transition-state theory on rev-vdW-DF2//r²SCAN+rVV10 run on pristine (100) surface of TiN, reaction [C5H4N]* + Ru(chd)(CO)3 → [C5H4N]Ru(chd)(CO)2* + CO (Ru(chd)(CO)3 = tricarbonyl(1,3-cyclohexadiene)ruthenium) at a full inhibitor layer of pyridine (bound by pyridine → C5H4N* + ½ H2; 4.5 per nm²), surface cell area 1.78 nm², p = 10 Pa (remark: not checked against measurements; from a constrained structure, not a true saddle; its electronic state is in doubt; the final products' energy is unknown; with estimated vibrations) finished: log10 of net reaction events per site per second at 150 °C, disregarding competing reactions = -75.8, log10 of net reaction events per site per second at 250 °C, disregarding competing reactions = -61.9, log10 of net reaction events per site per second at 350 °C, disregarding competing reactions = -52.4
transition-state theory on optB88-vdW//r²SCAN+rVV10 run on a-Al2O3 slab with 7.2 surface OH per nm², reaction [CHO2]* + Mo(CO)6 → [CHO2]Mo(CO)5* + CO at a full inhibitor layer of HCOOH (bound by HCOOH + OH* → CHO2* + H2O; 4.5 per nm²), less one molecule per cell,, surface cell area 1.11 nm², p = 10 Pa (remark: not checked against measurements; an unconfirmed saddle; one patch of a glass that a learned potential made; the slab has a lower form; with estimated vibrations) finished: log10 of net reaction events per site per second at 150 °C, disregarding competing reactions = -7.4, log10 of net reaction events per site per second at 250 °C, disregarding competing reactions = -6.1, log10 of net reaction events per site per second at 350 °C, disregarding competing reactions = -5.1
transition-state theory on r²SCAN+rVV10 run on bare Cu(111), reaction Hf(NMe2)4 → Hf(NMe2)3* + NMe2* (Hf(NMe2)4 = tetrakis(dimethylamido)hafnium) at a full inhibitor layer of methanethiol (bound by MeSH → CH3S* + ½ H2; 6.1 per nm²), less one molecule per cell,, 1.48 nm² cell, gas at 10 Pa (remark: not checked against measurements; the inhibitors move aside, over an unknown barrier; the product can fall back, so it assumes a further step that takes 1 s; with estimated vibrations) finished: log10 of net reaction events per site per second at 150 °C, disregarding competing reactions = -15.6, log10 of net reaction events per site per second at 250 °C, disregarding competing reactions = -16.2, log10 of net reaction events per site per second at 350 °C, disregarding competing reactions = -16.5
transition-state theory on optB88-vdW//r²SCAN+rVV10 run on a-HfO2 slab with 6.7 surface OH per nm², reaction O-H* + HfCl4 → O-HfCl3* + HCl at a full inhibitor layer of trimethoxy(phenyl)silane (bound by SiPh(OMe)3 + H* → SiC8H11O2* + CH4O; 2.5 per nm²), surface cell area 1.19 nm², p = 10 Pa (remark: not checked against measurements; an unconfirmed saddle; one patch of a glass that a learned potential made; other bonds change too; with estimated vibrations) finished: log10 of net reaction events per site per second at 150 °C, disregarding competing reactions = -6.1, log10 of net reaction events per site per second at 250 °C, disregarding competing reactions = -5.3, log10 of net reaction events per site per second at 350 °C, disregarding competing reactions = -4.7
transition-state theory on ωB97M-V//r²SCAN+rVV10 run on amorphous Si2N2O with 1.7 NH2, 3.4 OH and 3.4 NH per nm², reaction OH* + BuSH → SBu* + H2O (BuSH = butanethiol), 1.18 nm² cell, gas at 10 Pa (remark: r2SCAN+rVV10 missed its lab check on sticking probabilities; its edge-sharing tetrahedra may be unusually reactive; one patch of a glass that a learned potential made; the slab has a lower form; with estimated vibrations) finished: log10 of net reaction events per site per second at 150 °C, disregarding competing reactions = -13.5, log10 of net reaction events per site per second at 250 °C, disregarding competing reactions = -11.2, log10 of net reaction events per site per second at 350 °C, disregarding competing reactions = -9.6, log10 of net reaction events per site per second at 450 °C, disregarding competing reactions = -8.5
transition-state theory on r²SCAN+rVV10 run on methyl-functionalized amorphous SiO2 (model of SiOCH) with 2.8 Si-CH3/nm² and 1.4 OH/nm², reaction O-H* + Ta(NMe2)5 → O-Ta(NMe2)4* + HNMe2 (Ta(NMe2)5 = pentakis(dimethylamido)tantalum) at a full inhibitor layer of (dimethylamino)trimethylsilane (bound by SiMe3(NMe2) + H* → SiC3H9* + C2H7N; 0.7 per nm²), surface cell area 1.45 nm², p = 10 Pa (remark: not checked against measurements; one patch of a glass that a learned potential made; the slab may have a lower form; with estimated vibrations) finished: log10 of net reaction events per site per second at 150 °C, disregarding competing reactions = -4.1, log10 of net reaction events per site per second at 250 °C, disregarding competing reactions = -3.7, log10 of net reaction events per site per second at 350 °C, disregarding competing reactions = -3.4
transition-state theory on r²SCAN+rVV10 run on β-Si3N4(0001) with 6.0 OH/nm² and 6.0 NH/nm², reaction O-H* + SiMe2(NMe2)2 → O-SiMe2(NMe2)* + HNMe2 (SiMe2(NMe2)2 = bis(dimethylamino)dimethylsilane), surface cell area 1.50 nm², p = 10 Pa (remark: this method missed its lab check on sticking probabilities; a lower path may exist; the slab has a lower form) finished: log10 of net reaction events per site per second at 150 °C, disregarding competing reactions = -1.9, log10 of net reaction events per site per second at 250 °C, disregarding competing reactions = -2.0, log10 of net reaction events per site per second at 350 °C, disregarding competing reactions = -2.1, log10 of net reaction events per site per second at 450 °C, disregarding competing reactions = -2.2
transition-state theory on rev-vdW-DF2//r²SCAN+rVV10 run on bare Ru(0001), reaction Ru(chd)(CO)3 → C9H7O3Ru* + H* (by C-H scission; Ru(chd)(CO)3 = tricarbonyl(1,3-cyclohexadiene)ruthenium) at a full inhibitor layer of butanal (bound by butanal → C4H7O* + ½ H2; 3.8 per nm²), 1.57 nm² cell, gas at 10 Pa (remark: not checked against measurements; a product has no bond to the surface, and might desorb; assumes that the H is carried off; the inhibitors move aside, over an unknown barrier; with estimated vibrations) finished: log10 of net reaction events per site per second at 150 °C, disregarding competing reactions = -11.4, log10 of net reaction events per site per second at 250 °C, disregarding competing reactions = -10.0, log10 of net reaction events per site per second at 350 °C, disregarding competing reactions = -9.0
transition-state theory on optB88-vdW//r²SCAN+rVV10 run on bare (110) face of tungsten, reaction [C5H7O2]* + Hf(OtBu)4 → OtBu* + [C5H7O2]Hf(OtBu)3* (Hf(OtBu)4 = tetrakis(tert-butoxo)hafnium) at a full inhibitor layer of acetylacetone (enol) (bound by Hacac → C5H7O2* + ½ H2; 2.7 per nm²), surface cell area 1.48 nm², p = 10 Pa (remark: not checked against measurements; from a constrained structure, not a true saddle; the final products' energy is unknown; with estimated vibrations) finished: log10 of net reaction events per site per second at 150 °C, disregarding competing reactions = -61.8, log10 of net reaction events per site per second at 250 °C, disregarding competing reactions = -51.4, log10 of net reaction events per site per second at 350 °C, disregarding competing reactions = -44.3
transition-state theory on optB88-vdW//r²SCAN+rVV10 run on OH-terminated amorphous TiO2 (4.1 groups/nm²) bearing O-Ru(PhEt)(Et-chd·H)* formed from Ru(PhEt)(Et-chd) and O-H*, reaction Ru(PhEt)(Et-chd·H)* + H2 → RuH(PhEt)(Et-chd·H)* + H* (with that H on an atom that held the fragment), surface cell area 1.46 nm², p = 10 Pa (remark: not checked against measurements; a by-product's leaving isn't counted; a lower path may exist; a product has no bond to the surface, and might desorb; one patch of a glass that a learned potential made; other bonds change too; the precursor's own reaction is doubtful; the product can fall back, so it assumes a further step that takes 1 s; with estimated vibrations) finished: log10 of net reaction events per site per second at 150 °C, disregarding competing reactions = -10.4, log10 of net reaction events per site per second at 250 °C, disregarding competing reactions = -10.1, log10 of net reaction events per site per second at 350 °C, disregarding competing reactions = -10.1, log10 of net reaction events per site per second at 450 °C, disregarding competing reactions = -10.1
transition-state theory on r²SCAN+rVV10 run on monoclinic ZrO2(-111), hydroxylated (4.5 bridging OH per nm²), reaction O-H* + Ru(PhEt)(Et-chd) → O-Ru(PhEt)(Et-chd·H)* (Ru(PhEt)(Et-chd) = (1-ethyl-1,4-cyclohexadiene)(ethylbenzene)ruthenium), surface cell area 1.33 nm², p = 10 Pa (remark: this method missed its lab check on sticking probabilities; a lower path may exist; the product can fall back, so it assumes a further step that takes 1 s; with estimated vibrations) finished: log10 of net reaction events per site per second at 150 °C, disregarding competing reactions = -12.6, log10 of net reaction events per site per second at 250 °C, disregarding competing reactions = -13.1, log10 of net reaction events per site per second at 350 °C, disregarding competing reactions = -13.5, log10 of net reaction events per site per second at 450 °C, disregarding competing reactions = -13.8
transition-state theory on rev-vdW-DF2//r²SCAN+rVV10 run on Si(100)-(2×1), with one H on each dimer atom, reaction Si-H* + B2H6 → Si-B2H5* + H2, 1.18 nm² cell, gas at 10 Pa (remark: this method missed its lab check on sticking probabilities; a lower path may exist; other bonds change too) finished: log10 of net reaction events per site per second at 150 °C, disregarding competing reactions = -11.6, log10 of net reaction events per site per second at 250 °C, disregarding competing reactions = -8.9, log10 of net reaction events per site per second at 350 °C, disregarding competing reactions = -7.1, log10 of net reaction events per site per second at 450 °C, disregarding competing reactions = -5.7
transition-state theory on optB88-vdW//r²SCAN+rVV10 run on a-Ta2O5 slab with 4.7 surface OH per nm², reaction O-H* + Ru(EtCp)2 → O-Ru(EtCp)* + EtCpH (Ru(EtCp)2 = bis(ethylcyclopentadienyl)ruthenium) at a full inhibitor layer of (dimethylamino)trimethylsilane (bound by SiMe3(NMe2) + H* → SiC3H9* + C2H7N; 3.9 per nm²), less one molecule per cell,, surface cell area 1.27 nm², p = 10 Pa (remark: not checked against measurements; crowded by its periodic images; one patch of a glass that a learned potential made; the slab has a lower form; with estimated vibrations) finished: log10 of net reaction events per site per second at 150 °C, disregarding competing reactions = -20.7, log10 of net reaction events per site per second at 250 °C, disregarding competing reactions = -17.2, log10 of net reaction events per site per second at 350 °C, disregarding competing reactions = -14.8
transition-state theory on rev-vdW-DF2//r²SCAN+rVV10 run on bare (111) face of platinum, reaction Hacac → acac* + H* (by O-H scission; Hacac = acetylacetone (enol)), surface cell area 1.07 nm², p = 10 Pa (remark: this method missed its lab check on sticking probabilities; assumes that the H is carried off; its electronic state is in doubt) finished: log10 of net reaction events per site per second at 150 °C, disregarding competing reactions = 4.4, log10 of net reaction events per site per second at 250 °C, disregarding competing reactions = 4.1, log10 of net reaction events per site per second at 350 °C, disregarding competing reactions = 3.6, log10 of net reaction events per site per second at 450 °C, disregarding competing reactions = 3.1
transition-state theory on HSE06-D3(BJ)//r²SCAN+rVV10 run on Cu2O(100) with a bridging OH density of 5.6 nm⁻², as a model of the native oxide on Cu, reaction pyridine → C5H4N* + H* (by C-H scission), surface cell area 1.43 nm², p = 10 Pa (remark: r2SCAN+rVV10 missed its lab check on sticking probabilities; a by-product's leaving isn't counted; the product can fall back, so it assumes a further step that takes 1 s) finished: log10 of net reaction events per site per second at 150 °C, disregarding competing reactions = -9.8, log10 of net reaction events per site per second at 250 °C, disregarding competing reactions = -9.1, log10 of net reaction events per site per second at 350 °C, disregarding competing reactions = -9.5, log10 of net reaction events per site per second at 450 °C, disregarding competing reactions = -9.8